W on Hf's site in monoclinic HfO2 [P21/c] (net spin 2 μB at charge -2 and 1 μB at charge -3, in a metastable form at charge -2) was studied in hybrid DFT (HSE06) (remark: one charge is never the lowest (negative U); the same atoms are lower as another defect; such energies were too low in their lab check), where its E_opt (vertical), electron photoionization to the conduction band from charge -3 equals 1.78 eV.